Computed values

[DFT-r2SCAN] AcTa3O9 (Pnma): net spin moment = 0.0 μB/atom
[HSEsol] Li2Sn3Br8 (C2/m): net spin moment = 0.0 μB/atom
[DFT-r2SCAN] Co8Au (I4/mmm): net spin moment = 1.6 μB/atom
[DFT-r2SCAN] ordered CeGe0.5Si0.5 (P2_1/m): net spin moment = 0.0 μB/atom
[r2SCAN+rVV10] KNa3Ga4Te8 (P21): net spin moment = 0.0 μB/atom
[DFT-r2SCAN] AgPSe (Pnma): net spin moment = 0.0 μB/atom
[r2SCAN+rVV10] Cu(N2)(AsF6) (Pna2_1): net spin moment = 0.0 μB/atom
[DFT-r2SCAN] Y4WN4 (P4/nmm): net spin moment = 0.0 μB/atom
[DFT-r2SCAN] Al2Ge2O7 (Fdd2): net spin moment = 0.0 μB/atom
[r2SCAN+rVV10] TaSe3 (P21/m): net spin moment = 0.0 μB/atom
[DFT-r2SCAN] Ga2Al4O9 (C2/m): net spin moment = 0.0 μB/atom
[DFT-r2SCAN] LaRhPdSi2 (I-4m2): net spin moment = 0.0 μB/atom
[DFT-PBEsol] LiZrTiTaC2S2 (R3m): net spin moment = 0.0 μB/atom
[r2SCAN+rVV10] KBa6MgBi3Te3 (R3): net spin moment = 0.0 μB/atom
[PBE0] MgAlBO4 (P2_1/m): net spin moment = 0.0 μB/atom
[r2SCAN+rVV10] CsZn4Ga5Se12 (P1): net spin moment = 0.0 μB/atom
[DFT-r2SCAN] Hf3NbCo8 (R3m): net spin moment = 0.8 μB/atom
[r2SCAN+rVV10] Y3MgONSe3 (P21/m): net spin moment = 0.0 μB/atom
[DFT-HSE06] zinc-blende CdTe (F-43m): net spin moment = 0.0 μB/atom
[DFT-r2SCAN] Sc2Ti2O7 (C2/m): net spin moment = 0.0 μB/atom
[r2SCAN+rVV10] Cs3CaSn2Br9 (P-3c1): net spin moment = 0.0 μB/atom
[r2SCAN+U] YCuO3 (Pbcm): net spin moment = 0.0 μB/atom
[DFT-r2SCAN] Hf2Zn2GeSi (I4mm): net spin moment = 0.0 μB/atom
[DFT-PBEsol] ErSnTe (P4/nmm) (remark: 4f moments left out): net spin moment = 0.0 μB/atom
[r2SCAN0] Ca7Mg16BeF48 (Cm): net spin moment = 0.0 μB/atom
[HSEsol] Ag4SnGe3P4H12I8Br4 (P1): net spin moment = 0.0 μB/atom
[DFT-r2SCAN] orthorhombic InVO4: net spin moment = 0.0 μB/atom
[DFT-r2SCAN] NaNi7Mo8O32 (P1): net spin moment = 0.1 μB/atom
[DFT-r2SCAN] Fe2RhAl2 (I4/mmm) (remark: the magnetic order is undecided): net spin moment = 0.9 μB/atom
[DFT-r2SCAN] ScZr2Al (P4/mmm): net spin moment = 0.0 μB/atom
[DFT-r2SCAN] Y5N6 (I4/mmm) (remark: the magnetic order is undecided): net spin moment = 0.1 μB/atom
[r2SCAN+U] NiCoO2 (R-3m): net spin moment = 0.2 μB/atom